Computed values

| formula | system | method | remark | result |
|---|---|---|---|---|
| Ge-doped tetragonal Hf0.5Zr0.5O2 (P42/nmc) with 18.8% of the cation sites substituted | zero external stress, random alloy modelled by one Hf13Zr13Ge6O64 SQS | r2SCAN+rVV10 | the tetragonal cell is distorted, and is tetragonal only on average | mean net Bader charge of Ge 2.52 e; mean net Bader charge of Hf 2.73 e; mean net Bader charge of Zr 2.69 e; mean net Bader charge of O -1.34 e |
| ZrO2 (Pca2₁) doped with Ge at 6.25% of the cation sublattice | lattice-matched to the polar phase's (111) plane under +1% biaxial strain, own minimum-energy orientation, cation disorder from a single Zr30Ge2O64 SQS | r2SCAN+rVV10 | - | mean net Bader charge of Ge 2.52 e; mean net Bader charge of Zr 2.69 e; mean net Bader charge of O -1.34 e |